Calculated properties

Interstitial fluorine (Fᵢ) diffusion in RhAl (space group Pm3̄m) was studied in r2SCAN + harmonic transition-state theory (remark: not checked against measurements; most of the impurity would be trapped at vacancies, so a measured diffusivity would be lower), where its log10 of the diffusion coefficient in m²/s at 100 °C equals -15.0, its log10 of the diffusion coefficient in m²/s at 400 °C equals -11.2, its log10 of the diffusion coefficient in m²/s at 800 °C equals -9.4, its apparent activation energy of the diffusion coefficient at 400 °C equals 0.63 eV and its log10 of the diffusion pre-exponential factor D0 (m²/s) at 400 °C equals -6.5.

Within r2SCAN+rVV10 + harmonic transition-state theory on rescaled r2SCAN geometries and vibrations, interstitial carbon (Cᵢ) diffusion in Ti (space group P6₃/mmc) (in the fastest direction, within the (001) plane) (remark: the same calculation in r2SCAN missed its lab check on diffusivities) is found to have a log10 of the diffusion coefficient in m²/s at 100 °C of -32.7, a log10 of the diffusion coefficient in m²/s at 400 °C of -20.8, a log10 of the diffusion coefficient in m²/s at 800 °C of -15.3, an apparent activation energy of the diffusion coefficient at 400 °C of 1.98 eV and a log10 of the diffusion pre-exponential factor D0 (m²/s) at 400 °C of -5.9.

Within r2SCAN+rVV10 + harmonic transition-state theory on rescaled r2SCAN geometries and vibrations, interstitial argon (Arᵢ) diffusion in Rh (space group Fm3̄m) (remark: not checked against measurements; the small cell strains the interstitial, raising its energy; the small cell strains the saddle, raising its energy; most of the impurity would be trapped at vacancies, so a measured diffusivity would be lower) is found to have a log10 of the diffusion coefficient in m²/s at 100 °C of -15.1, a log10 of the diffusion coefficient in m²/s at 400 °C of -11.3, a log10 of the diffusion coefficient in m²/s at 800 °C of -9.5, an apparent activation energy of the diffusion coefficient at 400 °C of 0.65 eV and a log10 of the diffusion pre-exponential factor D0 (m²/s) at 400 °C of -6.4.

Interstitial hydrogen (Hᵢ) diffusion in Ti₂AlC (space group P6₃/mmc) (no tunneling, in the fastest direction, within the (001) plane) was studied in r2SCAN+rVV10 + harmonic transition-state theory on rescaled r2SCAN geometries and vibrations (remark: not checked against measurements), where its log10 of the diffusion coefficient in m²/s at 100 °C equals -11.2, its log10 of the diffusion coefficient in m²/s at 400 °C equals -9.0, its log10 of the diffusion coefficient in m²/s at 800 °C equals -8.0, its apparent activation energy of the diffusion coefficient at 400 °C equals 0.35 eV and its log10 of the diffusion pre-exponential factor D0 (m²/s) at 400 °C equals -6.4.

Interstitial nitrogen (Nᵢ) diffusion in PtAl₂ (space group Fm3̄m) was studied in r2SCAN + harmonic transition-state theory (remark: not checked against measurements; a lower, broken-up form of the interstitial isn't counted), where its log10 of the diffusion coefficient in m²/s at 100 °C equals -13.6, its log10 of the diffusion coefficient in m²/s at 400 °C equals -10.4, its log10 of the diffusion coefficient in m²/s at 800 °C equals -8.9, its apparent activation energy of the diffusion coefficient at 400 °C equals 0.54 eV and its log10 of the diffusion pre-exponential factor D0 (m²/s) at 400 °C equals -6.3.

Interstitial helium (Heᵢ) diffusion in RuAl (space group Pm3̄m) was studied in r2SCAN+rVV10 + harmonic transition-state theory on rescaled r2SCAN geometries and vibrations (remark: not checked against measurements; the barrier differs much at the rougher settings that chose the path; most of the impurity would be trapped at vacancies, so a measured diffusivity would be lower), where its log10 of the diffusion coefficient in m²/s at 100 °C equals -11.7, its log10 of the diffusion coefficient in m²/s at 400 °C equals -9.3, its log10 of the diffusion coefficient in m²/s at 800 °C equals -8.2, its apparent activation energy of the diffusion coefficient at 400 °C equals 0.40 eV and its log10 of the diffusion pre-exponential factor D0 (m²/s) at 400 °C equals -6.3.

O migration by the interstitial mechanism in TiAlN2 (space group I41/amd) (at rest O takes a site of N and pushes that atom out, in the slowest direction, along [001]) was studied in r2SCAN + harmonic transition-state theory (remark: not checked against measurements; most of the impurity would be trapped at vacancies, so a measured diffusivity would be lower), where its log10 of the diffusion coefficient in m²/s at 100 °C equals -41.2, its log10 of the diffusion coefficient in m²/s at 400 °C equals -25.7, its log10 of the diffusion coefficient in m²/s at 800 °C equals -18.5, its apparent activation energy of the diffusion coefficient at 400 °C equals 2.58 eV and its log10 of the diffusion pre-exponential factor D0 (m²/s) at 400 °C equals -6.3.

Interstitial carbon (Cᵢ) diffusion in TiSi (space group Pnma) (in the fastest direction, along [010]) was studied in RPBE + harmonic transition-state theory on rescaled r2SCAN geometries and vibrations (remark: not checked against measurements; reaching this path from the most stable site may cost more), where its log10 of the diffusion coefficient in m²/s at 100 °C equals -25.8, its log10 of the diffusion coefficient in m²/s at 400 °C equals -17.3, its log10 of the diffusion coefficient in m²/s at 800 °C equals -13.3, its apparent activation energy of the diffusion coefficient at 400 °C equals 1.42 eV and its log10 of the diffusion pre-exponential factor D0 (m²/s) at 400 °C equals -6.7.